DFT results

At the r2SCAN+rVV10 level, RuO4 on Si(100)-(2×1) with each dimer atom capped by a single Cl (coverage 0.85 per nm², intact) (remark: at best metastable, as a reacted form is lower in r2SCAN+rVV10; a bond of the surface opens) shows a surface deformation energy of 2.91 eV, a ΔE_def of the adsorbate of 3.33 eV, an E_int between the deformed adsorbate and surface of -8.05 eV, a ΔE_c,nl on adsorption (nonlocal dispersion term) of -0.37 eV, a zero-point energy change upon adsorption (ΔZPE) of 0.03 eV and a highest harmonic wavenumber of the adsorbate of 992 cm-1.

According to optB88-vdW//r2SCAN+rVV10, the reaction HfCl4 → HfCl3* + Cl* at a full inhibitor layer of acetic acid (bound by AcOH → C2H3O2* + ½ H2; 6.7 per nm²) on clean Cu(111) surface (1.48 nm² cell) (remark: not checked against measurements; from a constrained structure, not a true saddle; the inhibitors move aside, over an unknown barrier; the top may be a constrained point on the way into the layer) has a TS energy relative to separated reactants of -0.57 eV and a TS energy on the inhibited surface relative to that on the uninhibited surface, each at its best site of 0.13 eV.

At the rev-vdW-DF2 level, SiF4 adsorbed on Ir(211) shows an adsorption-induced change in zero-point energy of 0.02 eV, a q_Bader(ads) of -0.06 e, a ΔWF on adsorption, 1.09 nm² per adsorbate of -0.06 eV and a highest harmonic vibrational frequency of the adsorbate of 983 cm-1.

At the transition-state theory on r2SCAN+rVV10 (no better than guessing on published processes) level, the initial uptake of tricarbonyl(1,3-cyclohexadiene)ruthenium after the inhibitor bis(dimethylamino)dimethylsilane (100 Pa; a layer with a one-molecule gap in each cell wherever it stays) on clean TiN(100) vs. amorphous Si3N4 (4.3 NH2/nm², 4.3 NH/nm²) (precursor at 10 Pa) (remark: this method missed its lab check on sticking probabilities; first steps on ideal surfaces, not a film's selectivity; one patch of a glass that a learned potential made; the slab has a lower form; this approach missed its lab check on selectivity; uptake on TiN(100) is rough) shows a log10 of the uptake rate ratio, TiN(100) versus Si3N4, 150 °C of 14.4 and a log10 of the uptake rate ratio, TiN(100) versus Si3N4, 250 °C of 11.6.

At the PBE0-D3(BJ)//ωB97X-D3(BJ) level, the gas-phase dissociative ionization e⁻ + Ge(allyl)2 → Ge(allyl) + allyl⁺ + 2 e⁻ (remark: not checked against measurements) shows a thermodynamic energy threshold E_thr at 0 K of 10.12 eV.

According to ωB97M-V//ωB97X-D3(BJ), the gas-phase dissociative ionization e⁻ + ZrCl2(NEtMe) → ZrCl2⁺ + NEtMe + 2 e⁻ (remark: not checked against measurements) has a thermodynamic energy threshold E_thr at 0 K of 11.28 eV.

According to HISS, V_O defect in amorphous In-Ga-Zn oxide, In/Ga/Zn = 3/2/1 (Fermi level at the conduction band minimum, against ½O2) (remark: a learned potential made the glass; not checked against measurements) has a standard deviation of the defect formation energy across sites (q = +2) of 0.61 eV.

According to RPBE ΔSCF on r2SCAN+rVV10 geometries, a Cl atom (bonded to Hf, and to 2 Mo of the surface) of intact adsorbed HfCl4 on clean Mo(110) surface (coverage 0.89 per nm²) (remark: not checked against measurements) has a Cl 2p3/2 binding energy shift relative to Cl bonded to Hf in gas-phase HfCl4 (work function of the adsorbate-free surface added) of -2.04 eV.